First-principles data

r2SCAN predicts that Ca2MgPd4Si3 (space group P-4m2) has a D(EF) of 0.50 per eV per atom.